Computed values

According to r2SCAN+rVV10, free-standing GeO2(001) (α-PbO2-type parent phase, Pbcn, No. 60, thickness of 6 cation layers) (Miller indices referred to a 4.3 × 5.3 × 4.8 Å cell, 2×1 surface cell, 5 H2O adsorbed per 46 Å² cell on each surface) (remark: not checked against measurements) has a mean cation Bader charge Q_B in cation layer 1 from the surface, averaged over the upper and lower faces of 2.58 e, a mean cation Bader charge Q_B in cation layer 2 from the surface, averaged over the upper and lower faces of 2.59 e and a mean cation Bader charge Q_B in cation layer 3 from the surface, averaged over the upper and lower faces of 2.58 e.

According to r2SCAN+rVV10, an unsupported slab model of β-Ga2O3(010) built from 12 cation layers of the C2/m crystal (bare slab, Miller indices for a 12.2 × 3.0 × 5.8 Å cell) (remark: not checked against measurements) has a mean cation Bader charge Q_B in cation layer 1 from the surface, averaged over the upper and lower faces of 1.89 e, a mean cation Bader charge Q_B in cation layer 2 from the surface, averaged over the upper and lower faces of 1.92 e, a mean cation Bader charge Q_B in cation layer 3 from the surface, averaged over the upper and lower faces of 1.95 e, a mean cation Bader charge Q_B in cation layer 4 from the surface, averaged over the upper and lower faces of 1.95 e, a mean cation Bader charge Q_B in cation layer 5 from the surface, averaged over the upper and lower faces of 1.95 e and a mean cation Bader charge Q_B in cation layer 6 from the surface, averaged over the upper and lower faces of 1.95 e.

According to r2SCAN+rVV10, a free-standing (0001) film of 7 cation layers cut from wurtzite (P63mc) GaN (2×2 cell, with 3 × (OH⁻ added on the positive face and H⁺ added on the negative face) per 35 Å² cell) (remark: not checked against measurements) has an average cation Bader charge in cation layer 1 (counted from the positive polar surface) of 1.74 e, an average cation Bader charge in cation layer 2 (counted from the positive polar surface) of 1.66 e, an average cation Bader charge in cation layer 3 (counted from the positive polar surface) of 1.62 e, an average cation Bader charge in cation layer 4 (counted from the positive polar surface) of 1.62 e, an average cation Bader charge in cation layer 5 (counted from the positive polar surface) of 1.62 e and an average cation Bader charge in cation layer 6 (counted from the positive polar surface) of 1.62 e.

According to r2SCAN+rVV10, a P-3m1 hexagonal La2O3 (0001) film, free-standing, 8 cation layers (bare slab, Miller indices for a 3.9 × 3.9 × 6.1 Å cell) (remark: not checked against measurements) has a mean cation Bader charge Q_B in cation layer 1 from the surface, averaged over the upper and lower faces of 2.08 e, a mean cation Bader charge Q_B in cation layer 2 from the surface, averaged over the upper and lower faces of 2.08 e, a mean cation Bader charge Q_B in cation layer 3 from the surface, averaged over the upper and lower faces of 2.08 e and a mean cation Bader charge Q_B in cation layer 4 from the surface, averaged over the upper and lower faces of 2.08 e.